(11-20)-oriented calcium metagermanate surface (R-3), 5.2-Å-thick slab by HSE06 hybrid DFT -> ionization potential (IP) 7.1 eV
epsilon-indium monoselenide, 2D form, 1-layer-thick film by HSE06@PBE -> ionization potential (IP) 6.4 eV
ThNI (P4/nmm), sheet, 3 layers by MS2 -> ionization potential (IP) 6.1 eV
(11-20)-oriented trigonal potassium hexahydridosilicate surface, 7.9-Å-thick slab by r2SCAN meta-GGA -> ionization potential (IP) 3.9 eV
(11-20)-oriented LiBaAlF6 surface (P312), 7.7-Å-thick slab by DFT (PBEsol) -> ionization potential (IP) 7.8 eV
Ca2CrSbO6 (P21/c), (010) surface, 11.0 Å film by WC -> ionization potential (IP) 4.5 eV
(110)-oriented NbMnIrAl surface (F-43m), 8.6-Å-thick slab by HISS -> ionization potential (IP) 5.0 eV
(001)-oriented Y2NiF8 surface (C2/m), 8.6-Å-thick slab by HSE06 hybrid DFT -> ionization potential (IP) 7.8 eV
(11-20)-oriented In2Al2NP3 surface (P3m1), 5.8-Å-thick slab by mTASK -> ionization potential (IP) 5.4 eV
Pb3SeTe2 (Pmmn), (010) surface, 6.4 Å film by HSE06 hybrid DFT -> ionization potential (IP) 4.7 eV
ordered Zr0.75Ti0.25S2, 2D form by HISS -> ionization potential (IP) 7.4 eV
(010)-oriented ordered Cd0.5Zn0.5S surface (Pmc2_1), 6.9-Å-thick slab by HISS -> ionization potential (IP) 6.9 eV
YTaN2O (Pmc21), (110) surface, 6.3 Å film by HSE06 hybrid DFT -> ionization potential (IP) 6.8 eV
(010)-oriented La2YIn3Te6 surface (C2/m), 20.0-Å-thick slab by r2SCAN meta-GGA -> ionization potential (IP) 3.6 eV
(110)-oriented Sr2GeN2 surface (Cmce), 4.8-Å-thick slab by r2SCAN meta-GGA -> ionization potential (IP) 2.9 eV
(100)-oriented Ruddlesden-Popper barium orthostannate surface (I4/mmm), 10.4-Å-thick slab by DFT (PBEsol) -> ionization potential (IP) 4.1 eV
(100)-oriented alpha-cristobalite germanium dioxide surface, 12.5-Å-thick slab by sX-LDA -> ionization potential (IP) 9.7 eV
(010)-oriented wolframite-type gallium tantalate surface, 11.2-Å-thick slab by r2SCAN meta-GGA -> ionization potential (IP) 7.9 eV
(010)-oriented TiSi3C4 surface (Cm), 7.8-Å-thick slab by DFT (PBEsol) -> ionization potential (IP) 4.9 eV
Ag2HgSiSe4 (I-42m), (100) surface, 5.8 Å film by r2SCAN meta-GGA -> ionization potential (IP) 5.9 eV
(100)-oriented KAuBr3 surface (C2/m), 5.4-Å-thick slab by HSE06 hybrid DFT -> ionization potential (IP) 6.0 eV
(100)-oriented Cs2TiClBr5 surface (I4mm), 14.9-Å-thick slab by HISS+SOC -> ionization potential (IP) 7.5 eV
(100)-oriented Al4PAs2Sb surface (I-42m), 5.7-Å-thick slab by DFT (PBEsol) -> ionization potential (IP) 5.4 eV
(11-20)-oriented FrLuS2 surface (R-3m), 4.0-Å-thick slab by DFT (PBEsol) -> ionization potential (IP) 5.0 eV
(11-20)-oriented MgZn4S4Te surface (R3m), 7.9-Å-thick slab by DFT (PBEsol) -> ionization potential (IP) 5.5 eV
(100)-oriented RbLi2F3 surface (I4/mmm), 3.8-Å-thick slab by MS-B86bl -> ionization potential (IP) 6.7 eV
(110)-oriented zirconium germanate surface (I4_1/amd), 11.9-Å-thick slab by r2SCAN meta-GGA -> ionization potential (IP) 8.1 eV
(010)-oriented barium metavanadate surface (C2/m), 5.6-Å-thick slab by HISS -> ionization potential (IP) 8.9 eV
InSbSSe2, 2D form by SCAN+rVV10 (remark: doubtful) -> ionization potential (IP) 5.5 eV
(100)-oriented RaBe2P2 surface (I4/mmm), 11.3-Å-thick slab by HSE06 hybrid DFT -> ionization potential (IP) 4.2 eV
HCdOF, (010)-oriented slab, film thickness ~11 Å, plane indexed on the ordered lattice, Cl replacing the outermost F atoms by DFT (PBEsol) -> ionization potential (IP) 7.2 eV
aluminum sulfide, Zn-on-Al substitution (ZnAl) (6-fold site) in a sheet, 1 out of 8 by r2SCAN+rVV10 (remark: doubtful) -> ionization potential (IP) 6.7 eV